Simulation summary

| Formula | Symmetry | Functional | Result | observed |
|---|---|---|---|---|
| trigonal Ni3Bi2 | P-3m1 | r2SCAN+rVV10 | Ni 3d contribution to N(EF) in states per eV per Ni atom 0.92; Bi 6s contribution to N(EF) in states per eV per Bi atom 0.032; Bi 6p contribution to N(EF) in states per eV per Bi atom 0.54 | - |
| monoclinic Na2PbHfTe4 | P2/m | HSE06 | computed smallest direct gap 0.89 eV; computed band gap including spin-orbit coupling 0.61 eV; computed minimum direct band gap with spin-orbit coupling 0.75 eV | - |
| orthorhombic BiCuS2 | Pnma | HSE06 | computed smallest direct gap 1.48 eV; computed band gap including spin-orbit coupling 1.06 eV; computed minimum direct band gap with spin-orbit coupling 1.21 eV | band gap 1.65 eV |
| Mg2MnTiN4 | P2/m | r2SCAN | maximum spin moment within an atomic sphere 2.60 μ_B | - |
| tetragonal Hf5Co2Pt | I4/mcm | r2SCAN | spectral width of the indefinite-permittivity range 0.00 eV; average interband dielectric loss factor ε″ over the 800–2500 nm band 44 | - |
| rhombohedral SmTbN2 | R-3m | r2SCAN | DOS effective mass md* of the conduction band 0.48 m₀; electron effective density of states (Nc) at 300 K 8.4e+18 per cm³; effective hole mass 0.46 m₀; hole density-of-states effective mass 1.1 m₀; Nv at 300 K 2.9e+19 per cm³; ΔE(VB1–VB2) 0.00 eV | - |
| monoclinic Ba6PtAg2 | P2_1/c | r2SCAN | stiffness matrix element C46 -0.4 GPa | - |
| LaZn2Ge2 | I4/mmm | r2SCAN | unscreened free-electron (Drude) plasma energy 5.20 eV; lowest principal unscreened plasma frequency 4.15 eV; energy of the lowest-lying plasmon 13.97 eV; −Re(ε)/Im(ε) at a wavelength of 633 nm 0.02; solar absorptance at zero transmittance 42 %; luminous transmittance of a 10 nm thick film 21 % | - |
| W2CrMn3 | R-3m | r2SCAN | unscreened free-electron (Drude) plasma energy 3.77 eV; energy of the lowest-lying plasmon 22.62 eV; solar absorptance at zero transmittance 40 %; luminous transmittance of a 10 nm thick film 13 %; spectral width of the indefinite-permittivity range 0.00 eV; average interband dielectric loss factor ε″ over the 800–2500 nm band 42 | - |
| monoclinic PtAgAu | C2/m | HSE06 | computed energy gap 0.0 eV | - |
| ZrNi2Cu | Pmmn | r2SCAN | volume-normalised absorption cross-section of a small spherical particle in water over 400–700 nm 13 μm²/μm³; volume-normalised absorption cross-section of a small spherical particle in water over 700–1350 nm 4.4 μm²/μm³ | - |
| Cs3Sc2Cl9 | R-3c | HSE06 | computed energy gap 5.4 eV | - |
| monoclinic Na3PtF7 | Cm | r2SCAN | SOC-corrected cohesive energy 3.70 eV per atom | - |
| hexagonal SrZnSi | P6_3/mmc | r2SCAN | average interband dielectric loss factor ε″ over the 800–2500 nm band 8.2 | - |
| monoclinic Na2In2ZrS6 | C2/m | r2SCAN | ΔE(VB1–VB2) 0.05 eV | - |
| Pd3Bi2Se | C2/c | r2SCAN | mean net atomic charge of Pd from Bader analysis -0.23 e; mean net atomic charge of Bi from Bader analysis 0.53 e; mean net atomic charge of Se from Bader analysis -0.37 e | - |
| tetragonal BaZrSe2S | P4/mmm | HSE06 | computed smallest direct gap 1.23 eV; computed band gap including spin-orbit coupling 0.72 eV; computed minimum direct band gap with spin-orbit coupling 1.07 eV | - |
| monoclinic Ba3Zn2Sb4 | C2/m | r2SCAN+rVV10 | average volume per atom 32 Å³/atom | - |
| monoclinic SrLaCuGaO5 | Cm | r2SCAN | critical temperature for antiferromagnetic order 242 K; T_ord (mean field) 449 K; Curie–Weiss θ -251 K; magnon energy bandwidth 494 meV; max. magnon speed 170 km s⁻¹; minimum spin-wave velocity 16 km s⁻¹ | - |
| Ac2MgCrO6 | P21/c | r2SCAN+U | formation enthalpy -3.2 eV per atom | - |
| trigonal Rb2Ti(PO4)2 | P-3 | r2SCAN | energy above the convex hull 1 meV atom⁻¹; atomisation energy per atom 5.44 eV per atom; mass density 3.27 g/cm^3 | - |
| Hf5Co4In | P4/mmm | r2SCAN | n(Hf 5d) per atom summed over filled states 3.2; occupied Hf 5d band centre relative to EF -2.49 eV; n(Co 3d) per atom summed over filled states 7.7; occupied Co 3d band centre relative to EF -2.54 eV; n(In 5s) per atom summed over filled states 1.0; occupied In 5s band centre relative to EF -6.28 eV | - |
| rhombohedral EuMn(CO3)2 | R-3 | r2SCAN+U | absolute value of the nuclear quadrupole coupling constant of oxygen 7.58 MHz; frequency of the uppermost O NQR line 2.02 MHz | - |
| tetragonal Y2Pt4InAl3 | P-4m2 | r2SCAN | wavelength at the reflectance minimum 440 nm; R at the reflectance dip 33 % | - |